Relaxed structures from a DFT study of a P vacancy near the interface of HfO2 on In-terminated InP(001)

They can include metastable forms and reference structures, such as a clean host or a free molecule. Learned potentials proposed many of the starting structures, and made any amorphous part.

A periodic cell (H2Hf40In48O91P39, charge -2, net moment 1 μB), relaxed in r2SCAN:
220
Lattice="11.8136 0 0 0 11.8136 0 -0.8021 0.7051 27.9106" pbc="T T T"
O 1.324 1.615 0.218
In 9.075 5.626 0.222
In 11.716 8.895 0.302
In 4.794 9.104 0.286
H 9.872 10.557 0.642
In 8.781 0.173 0.681
In 11.589 3.184 0.81
In 2.704 0.165 1.189
P 7.028 4.646 1.546
P 6.881 10.452 1.602
P 1.428 4.879 1.688
P 10.072 7.491 1.664
P 4.339 1.917 1.869
P 1.25 10.202 2.088
P 10.052 1.753 2.191
In 8.438 9.013 3.045
In 3.228 8.588 3.113
In 11.628 6.124 3.231
In 5.297 6.332 3.151
In 5.703 0.162 3.252
In 2.699 3.335 3.268
In 8.401 3.313 3.324
In 11.559 11.871 3.411
P 1.273 1.672 4.696
P 10.061 4.683 4.722
P 7.094 7.512 4.654
P 1.312 7.587 4.697
P 9.961 10.383 4.688
P 4.179 10.492 4.699
P 7.103 1.664 4.783
P 4.212 4.646 4.808
In 11.522 3.112 6.136
In 11.561 9.003 6.133
In 5.616 3.116 6.244
In 2.666 6.084 6.222
In 8.574 6.123 6.197
In 5.675 9.028 6.154
In 8.605 11.95 6.175
In 2.701 11.964 6.171
P 4.128 1.647 7.7
P 10.082 1.61 7.666
P 1.161 4.596 7.658
P 7.101 4.617 7.703
P 4.16 7.58 7.687
P 10.079 7.57 7.672
P 1.175 10.517 7.659
P 7.144 10.477 7.68
In 8.587 3.096 9.114
In 2.637 3.151 9.128
In 11.525 6.082 9.139
In 2.639 9.03 9.138
In 5.642 11.966 9.08
In 5.6 6.087 9.176
In 8.614 9.01 9.171
In 11.533 11.954 9.191
P 7.106 1.596 10.59
P 1.177 1.698 10.637
P 10.051 4.583 10.588
P 4.149 10.536 10.562
P 4.042 4.653 10.662
P 7.121 7.537 10.651
P 1.151 7.567 10.656
P 10.109 10.417 10.71
In 5.546 3.074 11.96
In 5.609 9.068 12.025
In 2.7 12.031 12.017
In -0.233 3.245 12.118
In 8.586 6.001 12.104
In 8.563 11.893 12.069
In 2.539 6.117 12.219
In -0.311 8.9 12.306
P 10.022 1.682 13.427
P 6.997 4.508 13.442
P 1.333 10.532 13.513
P 4.17 1.64 13.598
P 4.122 7.701 13.553
P 7.045 10.484 13.587
P 9.996 7.323 13.737
P 0.965 4.77 13.775
In 2.836 3.429 14.749
In 11.382 11.867 14.697
In 8.329 2.888 14.841
In 5.628 6.114 14.804
In 8.414 8.877 14.996
In 2.981 9.377 15.096
In 5.773 12.102 15.09
O 10.188 10.195 15.165
O 3.989 5.066 15.606
In 11.005 6.008 15.788
O 7.234 1.49 15.931
O 9.494 4.311 15.877
O 7.103 7.161 15.885
O 4.473 10.626 16.035
H 2.13 8.941 16.522
O -0.402 7.95 16.722
O 2.497 3.083 16.802
O -0.19 11.833 16.76
O 0.944 5.654 17.129
O 8.616 9.051 17.15
Hf 10.707 9.872 17.051
Hf 3.119 5.117 17.441
O 5.056 1.171 17.593
O 6.983 3.636 17.683
Hf 8.912 4.101 17.779
O 2.989 7.123 17.838
O 6.811 11.254 17.776
O 9.099 2.061 17.909
O 10.239 5.771 17.897
Hf 7.183 7.409 17.872
O -0.054 2.834 17.961
Hf 4.83 10.875 17.974
Hf 7.096 1.533 18.153
Hf 3.383 2.023 18.242
Hf 0.968 7.556 18.227
O 4.385 3.864 18.349
O 5.459 6.321 18.349
O 5.819 8.82 18.263
O 0.577 9.553 18.335
O 9.739 11.145 18.308
Hf 10.917 1.092 18.385
O 2.918 11.793 18.411
Hf 0.055 4.567 18.804
O 7.83 5.614 18.941
Hf 8.094 10.191 19.026
O 2.029 4.869 19.215
Hf 4.236 7.67 19.422
O 8.49 7.991 19.395
Hf 5.969 4.578 19.455
O 3.965 9.778 19.525
O 9.909 4.17 19.595
O 0.442 11.91 19.608
Hf 1.854 10.444 19.678
O 6.295 2.6 19.837
O -0.233 6.852 19.861
O 2.128 8.185 19.939
O 7.711 12.281 19.892
Hf 9.5 6.339 20.023
O 3.072 2.489 20.148
O 10.382 1.499 20.497
O 4.148 5.636 20.49
O 6.78 9.83 20.614
O 9.48 10.142 20.601
O 4.988 12.114 20.63
O 0.29 4.072 20.785
Hf 2.296 4.313 21.185
O 0.522 9.903 21.322
Hf 10.936 11.479 21.255
Hf 6.745 1.41 21.414
O 4.84 8.01 21.372
Hf 4.955 10.231 21.428
Hf 10.218 3.294 21.47
O 6.477 4.993 21.479
O 2.816 11.099 21.478
O 9.282 5.226 21.724
Hf 0.979 7.795 21.727
Hf 3.366 1.266 21.758
O 8.229 2.738 22.055
Hf 8.183 9.917 22.121
O 1.946 2.672 22.293
Hf 4.992 6.134 22.336
O 1.808 5.984 22.359
O 5.001 2.093 22.514
O 8.2 7.992 22.482
O 6.687 11.423 22.599
O 0.412 12.269 22.609
O 9.643 11.239 22.83
O -0.484 7.726 22.931
O 3.913 4.515 23.042
O 2.291 8.775 22.951
O -0.654 3.369 23.228
Hf 7.853 4.611 23.183
Hf 1.607 10.692 23.262
O 4.601 10.191 23.4
O 2.73 0.758 23.729
O 6.506 6.066 23.833
Hf 0.723 2.07 23.903
O 4.007 6.8 24.12
O 8.003 9.866 24.241
O 6.55 3.273 24.317
O 9.064 5.955 24.303
O -0.089 10.034 24.279
Hf 4.602 3.016 24.411
Hf 2.174 5.698 24.459
Hf 8.025 7.766 24.473
O 8.937 3.457 24.649
O 2.115 3.605 24.648
Hf 6.204 10.886 24.639
O 10.788 0.93 24.742
O 0.128 5.923 24.821
O 5.985 8.473 24.751
Hf 3.716 8.82 24.787
Hf 9.85 10.812 24.813
O 5.238 0.932 24.938
Hf -0.144 8.062 24.933
O 2.412 10.38 25.109
Hf 10.372 4.71 25.267
O 1.932 7.644 25.253
O 9.75 8.6 25.349
O 7.923 12.005 25.333
Hf 7.772 2.134 25.641
Hf 5.493 6.548 25.701
O 1.381 1.252 25.848
Hf 3.39 12.1 25.765
O -0.133 3.257 25.884
O 4.967 4.616 25.934
O 4.752 10.432 26.054
O 3.689 2.416 26.343
O 7.35 6.871 26.373
Hf -0.646 1.212 26.639
Hf 1.825 3.284 26.648
O 2.199 5.246 26.622
O 4.19 7.752 26.619
O 10.653 11.081 26.739
O 9.349 1.966 26.985
O 0.109 8.226 27.036
O 9.777 5.079 27.196
O 6.718 2.296 27.33
In 2.014 7.279 27.55
O 3.072 11.731 27.698
In 5.111 3.528 27.835

A periodic cell (H2Hf40In48O91P39, charge -1), relaxed in r2SCAN:
220
Lattice="11.8136 0 0 0 11.8136 0 -0.8021 0.7051 27.9106" pbc="T T T"
O 1.162 1.8 0.247
In 9.098 5.557 0.194
In 11.777 8.825 0.316
In 5.623 8.928 0.319
In 8.996 0.447 0.767
In 11.74 3.418 0.854
In 2.816 11.771 0.905
H 10.288 10.996 0.99
P 7.009 4.716 1.48
P 10.024 7.541 1.597
P 7.145 10.746 1.639
P 4.221 1.911 1.68
P 1.557 5.162 1.704
P 1.237 10.273 2.035
P 10.155 2.1 2.254
In 5.329 6.952 2.712
In 8.561 9.209 3.081
In 5.698 0.321 3.19
In 2.845 3.485 3.207
In 11.608 6.331 3.227
In 11.623 0.26 3.322
In 8.346 3.495 3.327
In 2.984 8.78 3.355
P 7.067 7.722 4.542
P 1.326 1.882 4.624
P 4.352 4.988 4.561
P 10.044 4.856 4.691
P 10.048 10.607 4.673
P 4.174 10.688 4.69
P 7.05 1.829 4.751
P 1.183 7.704 4.838
In 8.578 0.298 6.129
In 11.519 3.263 6.083
In 5.565 3.373 6.131
In 2.72 6.16 6.145
In 8.517 6.295 6.127
In 5.666 9.184 6.119
In 2.707 0.362 6.154
In 11.504 9.201 6.222
P 10.08 1.749 7.613
P 4.145 1.855 7.648
P 1.174 4.721 7.606
P 4.156 7.7 7.632
P 7.14 10.618 7.642
P 7.09 4.765 7.652
P 10.008 7.705 7.659
P 1.201 10.691 7.652
In 5.621 0.299 9.024
In 8.567 3.218 9.061
In 2.607 3.267 9.111
In 5.579 6.207 9.142
In 11.502 6.195 9.08
In 2.633 9.14 9.104
In 11.508 0.271 9.171
In 8.563 9.133 9.171
P 10.044 4.679 10.547
P 4.147 10.648 10.518
P 7.105 1.699 10.552
P 1.16 1.802 10.625
P 4.029 4.755 10.636
P 7.094 7.631 10.639
P 1.131 7.665 10.612
P 10.095 10.516 10.684
In 5.523 3.151 11.923
In 5.575 9.155 12.001
In 8.534 11.971 12.044
In 2.666 12.097 11.99
In -0.275 3.321 12.105
In 8.562 6.072 12.073
In 2.503 6.195 12.183
In -0.344 8.967 12.28
P 10.006 1.727 13.428
P 6.982 4.56 13.417
P 4.094 7.76 13.518
P 1.305 10.591 13.497
P 4.159 1.69 13.56
P 7.033 10.533 13.571
P 9.976 7.365 13.722
P 0.948 4.83 13.761
In 2.808 3.453 14.72
In 11.337 11.885 14.709
In 8.272 2.902 14.814
In 5.584 6.154 14.763
In 8.376 8.896 14.99
In 2.934 9.402 15.073
In 5.725 12.119 15.069
O 10.159 10.201 15.179
O 3.974 5.079 15.595
In 10.986 5.996 15.765
O 7.197 1.492 15.925
O 9.459 4.305 15.868
O 7.059 7.169 15.877
O 4.442 10.626 16.026
H 2.108 8.905 16.497
O -0.423 7.918 16.728
O 2.495 3.056 16.776
O -0.208 11.798 16.774
O 0.927 5.619 17.13
Hf 10.689 9.84 17.052
O 8.592 9.024 17.152
Hf 3.107 5.081 17.425
O 5.025 1.131 17.601
O 6.958 3.591 17.697
Hf 8.889 4.063 17.763
O 6.785 11.211 17.777
O 9.081 2.019 17.91
O 10.224 5.731 17.902
O 2.965 7.083 17.854
Hf 7.158 7.37 17.863
O -0.049 2.772 17.965
Hf 4.803 10.832 17.967
Hf 7.074 1.49 18.142
Hf 3.353 1.985 18.236
Hf 0.945 7.514 18.229
O 4.361 3.817 18.347
O 5.795 8.777 18.267
O 0.571 9.512 18.346
O 9.726 11.094 18.332
Hf 10.898 1.043 18.396
O 5.438 6.275 18.364
O 2.899 11.749 18.436
Hf 0.04 4.516 18.786
O 7.811 5.568 18.933
Hf 8.069 10.145 19.028
O 2.016 4.787 19.196
Hf 5.951 4.517 19.445
Hf 4.219 7.62 19.429
O 8.475 7.943 19.388
O 3.948 9.728 19.542
O 9.892 4.11 19.57
O 0.424 11.852 19.632
Hf 1.837 10.393 19.698
O 6.254 2.533 19.838
O -0.241 6.805 19.869
O 7.679 12.22 19.891
Hf 9.48 6.29 20.011
O 2.114 8.13 19.957
O 3.073 2.411 20.169
O 10.346 1.422 20.503
O 4.114 5.558 20.503
O 6.77 9.752 20.632
O 9.457 10.074 20.614
O 4.952 12.043 20.664
O 0.268 4.01 20.771
Hf 2.282 4.235 21.15
O 0.503 9.825 21.346
Hf 10.917 11.402 21.263
Hf 6.702 1.33 21.4
Hf 10.171 3.232 21.421
O 4.82 7.925 21.39
Hf 4.944 10.158 21.437
O 6.443 4.902 21.484
O 2.792 11.025 21.542
O 9.238 5.151 21.704
Hf 0.982 7.737 21.724
Hf 3.302 1.188 21.792
O 8.196 2.659 22.03
Hf 8.183 9.81 22.134
O 1.898 2.607 22.292
Hf 4.97 6.039 22.34
O 1.788 5.907 22.352
O 8.174 7.876 22.486
O 4.934 1.971 22.566
O 6.707 11.344 22.6
O 0.408 12.188 22.598
O -0.503 7.617 22.917
O 9.66 11.116 22.875
O 2.291 8.712 22.98
O 3.84 4.431 23.052
O 11.115 3.283 23.192
Hf 7.818 4.499 23.175
Hf 1.578 10.626 23.332
O 4.622 10.096 23.416
O 2.626 0.705 23.893
Hf 0.666 2.024 23.87
O 6.486 5.944 23.858
O 3.985 6.676 24.137
O 6.492 3.185 24.297
O 9.073 5.815 24.318
O 7.987 9.716 24.268
O -0.078 9.883 24.328
Hf 4.53 2.873 24.447
Hf 2.194 5.511 24.385
Hf 7.994 7.614 24.473
O 8.906 3.313 24.611
Hf 6.245 10.815 24.616
O 2.182 3.4 24.697
O 11.016 0.73 24.834
O 0.132 5.733 24.793
O 5.913 8.288 24.78
Hf 3.704 8.706 24.76
Hf -0.179 7.891 24.888
Hf 9.859 10.669 24.859
O 5.288 0.817 24.995
Hf 10.379 4.526 25.229
O 1.897 7.46 25.191
O 2.454 10.269 25.164
O 7.971 11.907 25.289
O 9.748 8.45 25.367
Hf 7.692 2.031 25.594
O -0.038 2.999 25.746
Hf 5.437 6.442 25.739
O 4.88 4.518 25.906
Hf 3.476 11.904 25.932
O 4.871 10.265 26.044
O 3.726 2.237 26.37
O 7.313 6.754 26.364
O 1.524 0.913 26.575
O 2.162 5.072 26.642
Hf 1.856 3.101 26.725
O 4 7.594 26.7
Hf -0.667 1.127 26.758
O 10.532 10.977 26.791
O 9.329 1.921 26.901
O 0.233 8.197 27.037
O 9.869 5.058 27.137
O 6.751 2.326 27.315
In 1.93 7.016 27.382
In 5.158 3.527 27.857
O 3.442 11.299 27.873

A periodic cell (H2Hf40In48O91P39, charge -1), relaxed in r2SCAN:
220
Lattice="11.8136 0 0 0 11.8136 0 -0.8021 0.7051 27.9106" pbc="T T T"
O 1.337 1.594 0.244
In 9.067 5.617 0.212
In 4.804 9.028 0.207
In 11.748 8.877 0.312
In 8.791 0.196 0.668
H 9.873 10.579 0.74
In 11.628 3.218 0.76
In 2.727 0.14 1.189
P 7.006 4.675 1.559
P 10.078 7.487 1.647
P 6.852 10.412 1.566
P 1.471 4.928 1.674
P 4.346 1.907 1.863
P 1.277 10.18 2.107
P 10.085 1.798 2.17
In 8.452 9.023 3.019
In 5.704 0.138 3.235
In 11.621 6.128 3.223
In 5.32 6.419 3.235
In 2.725 3.349 3.252
In 8.398 3.323 3.315
In 3.123 8.579 3.305
In 11.574 11.892 3.401
P 1.285 1.701 4.68
P 10.061 4.687 4.714
P 7.131 7.56 4.68
P 9.96 10.409 4.666
P 4.182 10.507 4.727
P 7.101 1.657 4.758
P 4.216 4.676 4.798
P 1.242 7.551 4.778
In 11.523 3.12 6.137
In 2.696 0.181 6.181
In 5.627 3.126 6.225
In 8.587 6.125 6.208
In 5.686 9.05 6.189
In 11.52 9.036 6.166
In 8.604 11.963 6.174
In 2.666 6.069 6.263
P 10.083 1.619 7.661
P 4.135 1.671 7.693
P 1.153 4.589 7.675
P 7.103 4.622 7.694
P 4.162 7.588 7.692
P 10.066 7.581 7.691
P 1.172 10.537 7.657
P 7.154 10.499 7.694
In 8.588 3.104 9.115
In 2.639 3.153 9.144
In 2.635 9.043 9.141
In 5.641 11.985 9.086
In 5.603 6.091 9.18
In 11.524 6.093 9.152
In 8.607 9.021 9.195
In 11.53 11.967 9.199
P 7.109 1.608 10.592
P 1.176 1.703 10.645
P 10.048 4.591 10.589
P 4.147 10.549 10.558
P 4.045 4.662 10.665
P 7.115 7.541 10.659
P 1.152 7.58 10.658
P 10.111 10.427 10.716
In 5.549 3.084 11.966
In 5.602 9.076 12.027
In 2.696 12.033 12.025
In -0.236 3.253 12.122
In 8.584 6.005 12.111
In 8.563 11.903 12.074
In 2.539 6.127 12.22
In -0.312 8.908 12.316
P 10.021 1.69 13.434
P 6.997 4.514 13.451
P 1.329 10.537 13.522
P 4.17 1.645 13.595
P 4.118 7.707 13.555
P 7.044 10.489 13.585
P 9.994 7.328 13.741
P 0.966 4.779 13.774
In 2.834 3.431 14.746
In 11.376 11.872 14.704
In 8.327 2.892 14.85
In 5.623 6.12 14.807
In 8.409 8.88 15
In 2.975 9.379 15.099
In 5.773 12.107 15.084
O 10.181 10.2 15.171
O 3.985 5.068 15.607
In 11.001 6.008 15.791
O 7.231 1.491 15.937
O 9.494 4.316 15.89
O 7.099 7.165 15.89
O 4.474 10.627 16.03
H 2.137 8.941 16.535
O -0.407 7.948 16.727
O 2.493 3.078 16.799
O -0.198 11.834 16.769
O 0.936 5.65 17.136
Hf 10.7 9.871 17.055
O 8.613 9.052 17.157
Hf 3.109 5.11 17.436
O 5.051 1.168 17.597
O 6.982 3.634 17.691
Hf 8.911 4.099 17.79
O 2.984 7.114 17.844
O 6.808 11.25 17.785
O 9.096 2.058 17.918
O 10.238 5.772 17.919
Hf 7.182 7.408 17.875
O -0.056 2.832 17.969
Hf 4.827 10.871 17.967
Hf 7.093 1.529 18.156
Hf 3.379 2.021 18.241
Hf 0.964 7.557 18.227
O 4.38 3.86 18.349
O 5.815 8.816 18.267
O 0.57 9.552 18.341
O 9.738 11.141 18.323
Hf 10.914 1.09 18.391
O 5.46 6.319 18.356
O 2.914 11.79 18.414
Hf 0.051 4.563 18.812
O 7.829 5.611 18.947
Hf 8.092 10.189 19.032
O 2.025 4.854 19.216
Hf 5.967 4.569 19.45
Hf 4.235 7.668 19.417
O 8.49 7.99 19.402
O 3.964 9.777 19.527
O 9.907 4.162 19.608
O 0.437 11.909 19.62
Hf 1.85 10.446 19.676
O 6.289 2.593 19.842
O -0.228 6.857 19.875
O 2.126 8.187 19.94
O 7.71 12.277 19.9
Hf 9.499 6.337 20.025
O 3.068 2.482 20.154
O 10.379 1.5 20.515
O 4.139 5.621 20.494
O 6.78 9.826 20.625
O 9.476 10.139 20.614
O 4.987 12.111 20.644
O 0.289 4.067 20.798
Hf 2.298 4.299 21.179
O 0.518 9.899 21.334
Hf 10.929 11.477 21.26
Hf 6.746 1.405 21.416
O 4.839 7.998 21.372
Hf 4.952 10.225 21.418
Hf 10.224 3.295 21.483
O 6.473 4.982 21.482
O 2.808 11.098 21.482
O 9.281 5.222 21.734
Hf 0.973 7.794 21.711
Hf 3.363 1.26 21.762
O 8.229 2.736 22.062
Hf 8.183 9.912 22.132
O 1.942 2.666 22.307
Hf 4.988 6.123 22.325
O 1.8 5.982 22.352
O 4.995 2.088 22.525
O 8.192 7.984 22.493
O 6.7 11.425 22.614
O 0.406 12.265 22.621
O 9.646 11.226 22.85
O -0.489 7.721 22.926
O 2.3 8.771 22.941
O 3.891 4.51 23.051
Hf 7.845 4.601 23.177
O -0.653 3.377 23.266
Hf 1.6 10.685 23.26
O 4.606 10.193 23.393
O 2.725 0.753 23.742
O 6.499 6.054 23.836
Hf 0.725 2.055 23.914
O 4.002 6.786 24.111
O 6.536 3.267 24.321
O 9.059 5.947 24.307
O 8.003 9.851 24.26
O -0.092 10.022 24.293
Hf 4.591 3 24.412
Hf 2.174 5.679 24.417
Hf 8.019 7.752 24.478
Hf 6.208 10.882 24.638
O 8.925 3.441 24.65
O 2.108 3.6 24.671
Hf 3.719 8.811 24.739
O 10.798 0.92 24.763
O 0.133 5.906 24.811
O 5.965 8.457 24.753
Hf 9.85 10.802 24.829
Hf -0.16 8.043 24.91
O 5.238 0.922 24.952
O 2.417 10.365 25.103
Hf 10.377 4.688 25.237
O 1.926 7.629 25.222
O 7.921 11.996 25.344
O 9.753 8.58 25.368
Hf 7.756 2.126 25.638
Hf 5.486 6.525 25.688
Hf 3.387 12.086 25.771
O 1.382 1.25 25.869
O -0.139 3.262 25.944
O 4.956 4.603 25.938
O 4.752 10.412 26.047
O 3.685 2.399 26.358
O 7.33 6.863 26.373
O 2.204 5.256 26.65
O 4.152 7.719 26.619
Hf -0.647 1.203 26.66
Hf 1.831 3.283 26.668
O 10.642 11.071 26.771
O 9.338 1.944 26.985
O 0.153 8.217 27.043
O 9.775 5.085 27.18
O 6.719 2.302 27.343
In 2.034 7.288 27.448
O 3.076 11.667 27.705
In 5.112 3.533 27.844

A periodic cell (H2Hf40In48O91P39, net moment 1 μB), relaxed in r2SCAN:
220
Lattice="11.8136 0 0 0 11.8136 0 -0.8021 0.7051 27.9106" pbc="T T T"
In 9.207 5.647 0.148
In 0.158 8.643 0.144
O 1.305 1.56 0.216
H 9.534 10.443 0.172
In 4.978 9.387 0.262
In 8.747 0.135 0.574
In 11.53 3.105 0.704
P 2.731 8.412 1.05
In 2.469 0.064 1.387
P 7.251 4.51 1.499
P 1.373 4.784 1.65
P 10.177 7.558 1.613
P 6.858 10.447 1.707
P 4.267 1.887 1.815
P 10.09 1.623 2.135
In 5.744 6.123 2.998
In 8.565 9.038 3.056
In 0.084 0.154 3.222
In 5.627 0.232 3.237
In 11.618 6.079 3.172
In 8.514 3.196 3.332
In 2.756 3.365 3.25
In 2.815 8.824 3.491
P 10.187 10.484 4.525
P 7.177 7.559 4.627
P 1.337 1.776 4.746
P 10.082 4.67 4.709
P 4.299 4.753 4.7
P 7.106 1.642 4.768
P 1.166 7.511 4.816
P 4.163 10.537 4.75
In 8.719 11.964 6.083
In 2.675 0.219 6.247
In 5.639 3.171 6.197
In 11.555 3.158 6.174
In 2.767 6.094 6.24
In 8.601 6.115 6.194
In 5.715 9.019 6.163
In 11.501 9.068 6.204
P 10.111 1.627 7.648
P 7.221 10.506 7.599
P 4.177 1.697 7.682
P 1.219 4.64 7.653
P 7.12 4.631 7.686
P 4.201 7.613 7.697
P 10.069 7.577 7.683
P 1.181 10.535 7.683
In 5.705 11.99 9.037
In 8.608 3.106 9.106
In 2.668 3.171 9.141
In -0.247 6.115 9.146
In 5.633 6.095 9.189
In 8.613 9.029 9.179
In 2.663 9.057 9.162
In 11.536 11.98 9.215
P 4.196 10.574 10.53
P 7.136 1.608 10.578
P 1.199 1.718 10.63
P 10.079 4.601 10.564
P 4.07 4.671 10.662
P 1.177 7.596 10.663
P 7.136 7.555 10.653
P 10.115 10.428 10.708
In 5.572 3.082 11.958
In 5.622 9.09 12.025
In 2.725 12.045 12.009
In -0.217 3.262 12.117
In 8.611 6.009 12.099
In 8.578 11.906 12.08
In 2.558 6.131 12.225
In -0.298 8.92 12.321
P 10.038 1.697 13.429
P 7.02 4.518 13.435
P 4.14 7.715 13.546
P 1.347 10.556 13.51
P 4.192 1.65 13.587
P 7.056 10.496 13.59
P 10.006 7.335 13.737
P 0.98 4.785 13.767
In 2.85 3.435 14.734
In 11.386 11.876 14.71
In 8.337 2.892 14.846
In 5.642 6.12 14.8
In 8.415 8.881 15.005
In 2.985 9.382 15.089
In 5.779 12.107 15.097
O 10.189 10.203 15.173
O 3.999 5.074 15.599
In 10.987 6.014 15.798
O 7.231 1.505 15.942
O 9.489 4.316 15.896
O 7.11 7.161 15.895
O 4.469 10.629 16.037
H 2.114 8.906 16.494
O -0.423 7.953 16.731
O 2.498 3.085 16.786
O -0.21 11.845 16.775
O 0.931 5.66 17.127
Hf 10.693 9.879 17.063
O 8.608 9.06 17.161
Hf 3.109 5.114 17.423
O 5.045 1.174 17.601
O 6.97 3.642 17.707
Hf 8.899 4.105 17.797
O 2.992 7.116 17.846
O 6.804 11.261 17.786
O 9.089 2.064 17.932
O 10.223 5.775 17.918
Hf 7.185 7.409 17.882
O -0.054 2.833 17.981
Hf 4.825 10.875 17.976
Hf 7.083 1.541 18.163
Hf 3.372 2.029 18.237
Hf 0.97 7.566 18.207
O 5.819 8.822 18.27
O 0.578 9.563 18.329
O 9.735 11.14 18.343
Hf 10.907 1.096 18.4
O 4.373 3.871 18.352
O 5.463 6.328 18.371
O 2.91 11.797 18.42
Hf 0.045 4.573 18.809
O 7.824 5.615 18.969
Hf 8.077 10.192 19.038
O 2.024 4.85 19.203
Hf 4.236 7.676 19.423
O 8.492 7.994 19.409
Hf 5.952 4.583 19.47
O 3.965 9.784 19.537
O 9.903 4.167 19.612
O 0.427 11.91 19.633
Hf 1.847 10.452 19.675
O -0.217 6.852 19.848
O 6.266 2.602 19.856
O 2.126 8.195 19.931
O 7.689 12.284 19.91
Hf 9.501 6.343 20.03
O 3.061 2.48 20.153
O 10.362 1.492 20.529
O 4.146 5.621 20.511
O 6.752 9.83 20.626
O 9.445 10.138 20.63
O 4.966 12.114 20.666
O 0.28 4.079 20.797
Hf 2.288 4.297 21.156
O 0.509 9.89 21.328
Hf 10.914 11.46 21.259
Hf 6.722 1.41 21.418
O 4.81 8.01 21.395
Hf 10.195 3.292 21.478
O 6.458 5.008 21.517
Hf 4.928 10.226 21.454
O 2.8 11.081 21.5
O 9.266 5.227 21.743
Hf 0.97 7.787 21.676
Hf 3.347 1.256 21.763
O 8.202 2.747 22.056
Hf 8.144 9.896 22.141
O 1.93 2.669 22.3
O 1.834 5.994 22.325
Hf 4.975 6.149 22.359
O 4.967 2.106 22.534
O 8.104 7.973 22.509
O 6.649 11.403 22.624
O 0.388 12.245 22.626
O -0.56 7.663 22.812
O 9.643 11.168 22.871
O 2.241 8.746 22.985
O 3.88 4.539 23.095
Hf 7.822 4.633 23.181
O -0.664 3.362 23.256
Hf 1.582 10.67 23.274
O 4.556 10.17 23.444
O 2.7 0.741 23.745
Hf 0.725 2.051 23.898
O 6.476 6.079 23.893
O 3.996 6.803 24.171
O 6.527 3.277 24.34
O 9.059 5.97 24.336
O 7.949 9.848 24.272
O -0.103 9.968 24.292
Hf 4.585 3.003 24.418
Hf 2.198 5.634 24.38
Hf 7.963 7.752 24.497
O 8.926 3.442 24.589
Hf 6.169 10.88 24.646
O 2.132 3.559 24.668
O 0.162 5.829 24.675
O 10.783 0.863 24.763
Hf -0.215 7.951 24.788
Hf 3.648 8.802 24.829
Hf 9.836 10.76 24.83
O 5.185 0.905 24.939
O 5.905 8.491 24.854
Hf 10.405 4.65 25.164
O 1.88 7.596 25.246
O 2.375 10.377 25.151
O 9.73 8.6 25.304
O 7.909 12.014 25.294
Hf 7.783 2.135 25.608
O 1.37 1.239 25.845
Hf 5.434 6.572 25.781
Hf 3.33 12.119 25.786
O -0.127 3.228 25.905
O 4.969 4.626 25.996
O 4.715 10.464 26.143
O 3.696 2.402 26.348
O 7.306 6.902 26.418
Hf -0.644 1.167 26.642
O 2.211 5.179 26.623
Hf 1.823 3.215 26.679
O 4.061 7.755 26.734
O 10.776 11.01 26.843
O -0.11 7.744 26.895
O 9.368 1.974 26.951
O 9.791 5.031 27.121
O 6.714 2.241 27.313
In 1.846 7.057 27.434
In 5.112 3.476 27.834
O 2.969 11.843 27.779
